{"compound": "near-interface V_O, a-Al2O3 on bixbyite In2O3(001)", "system": "1.9 Å into the a-Al2O3 from interface 1", "method": "HISS", "remark": "one site in one model; shallow levels aren't counted; includes a wider rearrangement of the stack; a lower structure may be missing", "stable charge state across the band gap of bixbyite In2O3 [e]": 2}